{"formula": "(01-15) rhombohedral Ba3V2Se8 surface", "sg": "R-3m, rhombohedral", "case": "3 Se termination above Se, from the bulk band edges", "xc": "hybrid DFT (HSE06)", "IP [eV]": 5.55}
{"formula": "CsNiCl3-type CsCdBr3", "case": "praseodymium on the cadmium site, at the chemical potential limit most favorable to the defect", "xc": "r2SCAN+rVV10 with HSE06 band edges", "formation energy E_f of the defect with charge +1 for a Fermi level at the top of the valence band [eV]": -1.89, "formation energy E_f of the defect with charge 0 for a Fermi level at the top of the valence band [eV]": 1.37, "formation energy E_f of the defect with charge -1 for a Fermi level at the top of the valence band [eV]": 4.63}
{"formula": "MgV1.25Al0.75O4", "sg": "I41/a", "case": "random alloy", "xc": "r2SCAN+U", "mean V–O NN distance [angstrom]": 2.02, "mean Al–O NN distance [angstrom]": 1.93}
{"formula": "sodalite-type Ca4Al6O13", "case": "nitrogen on the oxygen site, 24g site at (0.14, 0.14, 0.41)", "xc": "hybrid DFT (HSE06)", "(0/-) acceptor level above the valence band [eV]": 3.47, "(0/-) acceptor level below the conduction band [eV]": 2.09}
{"formula": "monoclinic Mg2CdTe3", "sg": "Cc, monoclinic", "case": "fluorine on the tellurium site, under growth conditions most conducive to the defect, on the 4a site at (0.37, 0.09, 0.12)", "xc": "r2SCAN+rVV10 with HSE06 band edges", "defect formation energy at mid-gap [eV]": 1.71}
{"formula": "GaTeCl", "sg": "Pnnm", "case": "F on Te's site", "xc": "r2SCAN+rVV10 with HSE06 band edges", "remark": "further charges may be stable", "(+/-) transition level above the valence band [eV]": 1.30, "(+/-) transition level below the conduction band [eV]": 1.72}
{"formula": "(001) orthorhombic (H3O)CdCl3 surface", "sg": "Pnma, orthorhombic", "case": "H2Cl termination above O, from the bulk band edges", "xc": "r2SCAN+rVV10", "CBM depth below vacuum [eV]": 3.36}
{"formula": "orthorhombic MgSnAsP", "sg": "I212121, orthorhombic", "case": "phosphorus vacancy defect", "xc": "r2SCAN+rVV10 with HSE06 band edges", "full width at half maximum of the emission band at 300 K for hole capture at charge -1 [eV]": 0.27}
{"formula": "(011) Zn2SiO4-III surface", "case": "O termination above Zn, O and ZnO, from the bulk band edges", "xc": "DFT (r2SCAN)", "CBM depth below vacuum [eV]": 4.14}
{"formula": "orthorhombic SrZrO3", "sg": "Pnma, orthorhombic", "case": "oxygen vacancy defect, 4c lattice site at (0.48, 0.25, 0.57) in reduced coordinates", "xc": "DD-RSH-CAM", "remark": "further charges may be stable", "E_ZPL (hole capture, initial charge +1) [eV]": 4.37, "structural relaxation energy after a defect of charge +1 captures a hole [eV]": 1.08, "mean phonon energy of the q → q + 1 hole-capture transition with q = +1 [meV]": 57, "S (Huang–Rhys, lower bound) for h⁺ capture at q = +1": 18.8, "classical barrier for nonradiative hole capture in charge state +1 [eV]": 2.52, "PL peak position for radiative hole capture by the +1 charge state [eV]": 3.30}
{"formula": "(001) monoclinic Bi3AsTe3 surface", "sg": "P21/m, monoclinic", "case": "BiAsTe termination above Bi", "xc": "r2SCAN+rVV10", "vertical relaxation of surface bismuth (negative towards the centre of the slab) [angstrom]": -0.08, "vertical relaxation of surface arsenic (negative towards the centre of the slab) [angstrom]": -0.01, "vertical relaxation of surface tellurium (negative towards the centre of the slab) [angstrom]": 0.55}
{"formula": "orthorhombic SrZn2O3", "sg": "Immm, orthorhombic", "case": "lithium on the strontium site", "xc": "r2SCAN with HSE06 band edges", "remark": "further charges may be stable", "(0/-) acceptor level above the valence band [eV]": 0.13, "(0/-) acceptor level below the conduction band [eV]": 2.85}
{"formula": "Ba3Mg2Sb4", "sg": "C2/m", "case": "(010) surface, ending in Ba3Mg2Sb4 over Ba3Mg2Sb4", "xc": "r2SCAN+rVV10", "E_vac − E_F [eV]": 3.33}
{"formula": "orthorhombic CaZr2TeO8", "sg": "Cmmm, orthorhombic", "case": "lithium on the calcium site", "xc": "r2SCAN with HSE06 band edges", "unpaired-spin count for q = +1": 0.00, "unpaired-spin count for q = 0": 1, "unpaired-spin count for q = -1": 0.00}
{"formula": "trigonal Nb3PoBr7", "sg": "P3m1, trigonal", "xc": "r2SCAN+rVV10", "exfoliation energy normalised by in-plane area [meV/Å²]": 13.5, "E_exf [meV/atom]": 55, "vacuum level difference between the two sides of the monolayer [eV]": 0.19, "monolayer thickness between outermost atomic centers [angstrom]": 3.92}
{"formula": "orthorhombic Li2PtBr5", "sg": "Cmcm, orthorhombic", "xc": "r2SCAN+rVV10", "ΔH_f [eV per atom]": -0.99}